RPBE on r2SCAN geometries predicts that Zr on Ta's site in amorphous Ta39Al14N47 (mean over sites) (remark: not checked against measurements; a learned potential made the glass; sites were chosen for an easy hop of the host's atom) has an E$_{bind}$ to an adjacent Ta vacancy (> 0 for attraction) of 0.08 eV, a jump barrier into an adjacent tantalum vacancy of 1.04 eV and a difference in vacancy-mediated diffusion activation energy from Ta self-diffusion, taken as barrier difference less vacancy binding energy of -0.48 eV. RPBE on r2SCAN geometries gives substitutional Y on the Ta site in amorphous Ta$_{4}$N (site-averaged) (remark: not checked against measurements; a learned potential made the glass; only 2 sites gave a value; sites were chosen for an easy hop of the host's atom) an E$_{bind}$ to an adjacent Ta vacancy (> 0 for attraction) of 0.89 eV. r²SCAN predicts that substitutional Re on the Ta site in amorphous Ta$_{40}$W$_{35}$Si$_{25}$ (site-averaged) (remark: not checked against measurements; a learned potential made the glass; only 2 sites gave a value; sites were chosen for an easy hop of the host's atom) has an E$_{bind}$ to an adjacent Ta vacancy (> 0 for attraction) of -0.26 eV, a jump barrier into an adjacent tantalum vacancy of 1.25 eV and a difference in vacancy-mediated diffusion activation energy from Ta self-diffusion, taken as barrier difference less vacancy binding energy of 0.57 eV. PBEsol on r2SCAN geometries predicts that substitutional Ga on the Ta site in amorphous Ta$_{4}$N (site-averaged) (remark: not checked against measurements; a learned potential made the glass; sites were chosen for an easy hop of the host's atom) has an E$_{bind}$ to an adjacent Ta vacancy (> 0 for attraction) of 0.00 eV, a jump barrier into an adjacent tantalum vacancy of 0.40 eV and a difference in vacancy-mediated diffusion activation energy from Ta self-diffusion, taken as barrier difference less vacancy binding energy of -0.35 eV. r²SCAN gives substitutional K on the Ta site in amorphous TaC (site-averaged) (remark: not checked against measurements; a learned potential made the glass; some hops differ from the host atom's; sites were chosen for an easy hop of the host's atom) an E$_{bind}$ to an adjacent Ta vacancy (> 0 for attraction) of 1.58 eV. r²SCAN predicts that Mg on Ta's site in amorphous TaC (mean over sites) (remark: not checked against measurements; a learned potential made the glass; some hops don't start from their lowest state; only 2 sites gave a value; sites were chosen for an easy hop of the host's atom) has an E$_{bind}$ to an adjacent Ta vacancy (> 0 for attraction) of 0.09 eV.